{"formula": "Bi2Se2S", "sg": "P3m1", "xc": "r2SCAN+D4", "net moment [μB/atom]": 0.00}
{"formula": "TiLi3Cl6", "sg": "C2/m", "xc": "r2SCAN+U+rVV10", "remark": "the magnetic order is undecided", "net moment [μB/atom]": 0.10}
{"formula": "SbCl3F6", "sg": "P-1", "xc": "r2SCAN+D4", "energy of formation [eV/atom]": -1.65}
{"formula": "La3Co2N3", "sg": "I4/mmm", "xc": "DFT (r2SCAN)", "net moment [μB/atom]": 0.32}